Computed values

PBEsol+DMFT predicts that Mn2AlSi [I4/mmm] has a largest long-lived d-shell local moment in the paramagnetic state of 2.064 μ_B and a largest instantaneous d-shell magnetic moment of 2.643 μ_B.
BEEF-vdW predicts that a neutral Sb-site vacancy (VSb) (site 2 of 3) in Ga3AlAsSb3 [P1] (supercell size: 32 atoms, reference: pure elements) (remark: doubtful: it includes the strain energy of another functional's geometry) has a formation energy of 2.17 eV.
AM05 gives the (11-20) Cd3HgS2Te2 surface [P3m1] (6.5 Å slab) an electron affinity of 3.70 eV.
r2SCAN predicts that Cr-site Ca (CaCr) in TiCr2 [Fd-3m] (1 in every 16 substituted) has a density of states within about 0.4 eV of the Fermi energy of 0.902 states/eV per atom.
HSE06 predicts that a neutral Zr self-interstitial (Zr(i)) in Zr5In3 [P6_3/mcm] (32-site supercell) has a density of states within about 0.4 eV of the Fermi energy of 0.758 states/eV per atom.
PBEsol gives AgCu2Zn3 [P4/mmm] an E_form of -0.09 eV atom⁻¹.
HSE06 gives the (10-10) Mo2PtC surface [P-3m1] (5.0 Å slab) a WF of 4.26 eV.
PBEsol gives In-site Ni (NiIn) (site 1 of 2) in bixbyite diindium trioxide (1 in every 16 substituted) a total magnetization of the cell of 0.926 μ_B and a largest atomic spin magnetic moment of 0.702 μ_B.